Computed values

Calculations on a sheet of HfTe (P4/nmm) (3 layers) with DFT (LDA) yield a work function of 3.66 eV.

Calculations on a neutral Cd-on-Te antisite (next to 2 Cd and 4 Pb) in PbCdSTe (Pmm2) (32-atom cell) with MS1 yield a calculated widest gap near the Fermi level of 0.336 eV and a calculated gap between filled and empty levels of 0.336 eV.

With r²SCAN+D3(BJ), we obtain for P substituting for As (next to 4 In) in In4Ga3As3Sb4 (P1) (1 in 6) a calculated gap between filled and empty levels of 0.164 eV.

With DFT (r2SCAN), we obtain for neutral Ge_Nb in PtNbGe (P-6m2) (36 atoms per supercell) a density of states within about 0.4 eV of the Fermi level of 0.569 states/eV per atom.

Calculations on ZnAgSr2 (Pm) with vdW-DF2 yield a density of states within about 0.4 eV of the Fermi level of 0.699 states/eV per atom.

Calculations on the (001) face of Sn2Cu (Pnma) (11.7-Å-thick slab) with hybrid DFT (HSE06) (remark: doubtful: it includes the strain energy of another functional's geometry) yield a surface energy of 0.45 J/m2.

Calculations on Mg2SeI2 (R-3m) with DFT (LDA) yield a mean electron effective mass of 0.42 m_e.

With hybrid DFT (HSE06), we obtain for Ir_Pt in fcc Pt (1-in-27 replacement) a density of states within about 0.4 eV of the Fermi level of 1.208 states/eV per atom.